First-principles data

crystal  symmetry  system  method  result
TiPt3S3Se5  P3m1  -  rVV10  N(E) within ~0.4 eV of EF 0.310 states/eV per atom; G_VRH 27.98 GPa; VRH-averaged elastic modulus E 70.06 GPa; single-crystal elastic constant C11 146.7 GPa; single-crystal elastic constant C12 45.68 GPa; single-crystal elastic constant C13 28.15 GPa
WCo2Pt  I4/mmm  at 5 GPa  optB88-vdW  N(E) within ~0.4 eV of EF 1.082 states/eV per atom; largest local magnetic moment (spin contribution) 0.452 μ_B
Ni3Pt5Si4  C2  -  HSE06  N(E) within ~0.4 eV of EF 0.283 states/eV per atom
SrPtPb  P213  +3% biaxial strain in the (001) plane  r²SCAN  N(E) within ~0.4 eV of EF 0.473 states/eV per atom; strain energy Es 10.62 meV atom⁻¹; mean in-plane stress σ∥ (positive = tensile) 1.847 GPa
Hf6PtSn  R-3  -  SOGGA11  N(E) within ~0.4 eV of EF 0.918 states/eV per atom
Hf3NbRh12  Im-3m  at 8 GPa  PBEsol  N(E) within ~0.4 eV of EF 0.785 states/eV per atom
Tl3Ga5C6  Pm  -  mTASK  N(E) within ~0.4 eV of EF 0.129 states/eV per atom
Sn4S5Se2Te  P3m1  -  SOGGA  N(E) within ~0.4 eV of EF 0.162 states/eV per atom
Gd3AlO  P-4m2  at 6 GPa  PBEsol  N(E) within ~0.4 eV of EF 0.817 states/eV per atom; largest local magnetic moment (spin contribution) 6.898 μ_B
HfSbTe4  C2  -  rev-vdW-DF2  N(E) within ~0.4 eV of EF 0.523 states/eV per atom; energy measured from that of the C2/m ordering with an unlike-pair fraction of 67% 11.51 meV atom⁻¹
Cd4MnPd5  P4/mmm  spins alternating (001) planes  HSE06  N(E) within ~0.4 eV of EF 0.287 states/eV per atom; largest local magnetic moment (spin contribution) 4.465 μ_B
Ti3VCr2N2  P-3m1  -  N12  N(E) within ~0.4 eV of EF 1.056 states/eV per atom; DOS spin polarization near EF -6.67 %; largest local magnetic moment (spin contribution) 1.917 μ_B